First-principles data

Compound	Symmetry	Case	Functional	Result
CaGa4	P-1	neutral Ga vacancy (site 1 of 2), 25-atom cell	r²SCAN	avg. 1NN radial relaxation around the defect (+ outward, − inward) -0.078 Å; max. displacement of host atoms 0.148 Å
Ta5Mo (10-10) surface	P-3m1	4.0 Å thick	PET-OMat-S (machine-learned potential)	surface energy per unit area 2.59 J m-2
Ba2AuN (11-20) surface	R-3m	18.0 Å thick	HSE12s+SOC	calculated smallest valence-to-conduction band gap at the same k-point 1.039 eV
La3NbBi5	P63/mcm	-	PET-OMat-S (machine-learned potential)	c44 26.14 GPa; highest zone-center phonon frequency of the computed cell 148.5 1/cm; polycrystalline Poisson's ratio ν (Hill average) 0.294; longitudinal acoustic velocity (polycrystalline average) 3.030 km s⁻¹; shear sound speed (polycrystalline) 1.638 km s⁻¹; θ_D from the mean sound velocity 174.7 K